{"compound": "Ho2O2S", "space_group": "P-3m1", "method": "r2SCAN+rVV10", "highest AO figure of merit for longitudinal acoustic waves [10⁻¹⁵ s³/kg]": 1.52, "Brillouin figure (n⁷p²/ρv)_max [10⁻⁹ m² s/kg]": 100.9, "orientation-averaged dn/dp [10⁻³ per GPa]": 2.10, "maximum stress-optic constant C [per TPa]": 5.27}
{"compound": "(311)-oriented cubic Laves phase GdAl2 surface", "method": "r²SCAN", "specific surface energy [J/m^2]": 1.34}
{"compound": "Cd3Nb6O11", "space_group": "P-3m1, trigonal", "method": "r2SCAN+rVV10", "calculated density [g cm⁻³]": 6.92, "decomposition energy (negative if stable) [meV per atom]": 160, "E_coh [eV per atom]": 6.00}
{"compound": "Mg2HgTe3", "space_group": "Imm2, orthorhombic", "system": "temperature: 300", "method": "derived from AMSET without the carriers' screening of phonons (r2SCAN's bands fitted to HSE06's, with spin-orbit coupling), and from the phonons' Boltzmann equation (r2SCAN+rVV10)", "dimensionless figure of merit at 600 K, optimised over electron concentration, with the phonon thermal conductivity scaled from 300 K": 0.216}
{"compound": "Zr3RhO", "space_group": "Cmcm, orthorhombic", "method": "Boltzmann equation in r2SCAN", "wave-like tunneling fraction of the lattice thermal conductivity at 300 K from the Boltzmann transport equation with r2SCAN [%]": 4.49, "average relative linewidth ⟨Γ/ω⟩ at 300 K from the r2SCAN phonon Boltzmann equation [%]": 2.04}
{"compound": "Ag4Sn3Se8", "space_group": "R-3m", "method": "r2SCAN+rVV10", "formation enthalpy [eV per atom]": -0.29}
{"compound": "zinc aluminate spinel", "method": "HSE", "clamped-ion dielectric permittivity ε(∞)": 3.14, "wavenumber of the lowest optical phonon at the Γ point [1/cm]": 196, "highest zone-centre vibrational frequency including the LO shift [1/cm]": 837}
{"compound": "cuprous oxide", "space_group": "Pn-3m, cubic", "method": "r2SCAN+rVV10", "r2SCAN Boltzmann-transport lattice thermal conductivity κl along the best-conducting direction at 300 K [W/m·K]": 3.48}
{"compound": "GeTeS", "space_group": "P2_1/c, monoclinic", "method": "r2SCAN+D4", "magnetic moment per atom [μB per atom]": 0.00}
{"compound": "Zr4BN2", "space_group": "C2/m", "system": "spin-orbit: if heavy", "method": "r²SCAN", "ρ(300 K) for 8 nm × 8 nm wire (r2SCAN, SOC-corrected where applicable) [μΩ·cm]": 46.6}
{"compound": "Fe13Si3", "space_group": "Pm-3m, cubic", "method": "r2SCAN+DMFT at 600 K with a fixed double counting", "relative change in resistivity for a tenfold reduction in the assumed scattering rate [%]": 3, "DMFT power factor in the paramagnetic state at 600 K [μW/(cm K²)]": 1.6, "κe (DMFT, 600 K) [W/m·K]": 9.5}
{"compound": "BiTiNbO6", "space_group": "P1, triclinic", "method": "HSE", "magnetic moment per atom [μB per atom]": 0.00}
{"compound": "Hf2In5", "space_group": "P4/mbm, tetragonal", "method": "r²SCAN", "calculated density [g cm⁻³]": 9.50, "decomposition energy (negative if stable) [meV per atom]": -53, "E_coh [eV per atom]": 3.78, "density of states at the Fermi level [per eV per atom]": 0.46}
{"compound": "Fe6ZnInN2", "space_group": "R-3m", "system": "(01-12) surface", "method": "r²SCAN", "specific surface energy [J/m^2]": 1.27}
{"compound": "Ba2Ir5B4", "space_group": "Fmmm", "system": "(010) surface", "method": "r²SCAN", "WF [eV]": 2.27}
{"compound": "Y2CuGe4O12", "space_group": "P-1, triclinic", "method": "Boltzmann equation in r2SCAN", "remark": "without scattering by spins", "max-to-min anisotropy ratio of the phonon thermal conductivity at 300 K from r²SCAN BTE calculations": 1.45, "lattice contribution to the thermal conductivity along the least conducting axis at 300 K, calculated by solving the BTE with the r²SCAN functional [W/m·K]": 3.26, "avg. lattice thermal conductivity (LTC) at 300 K with the r2SCAN meta-GGA [W/m·K]": 4.07}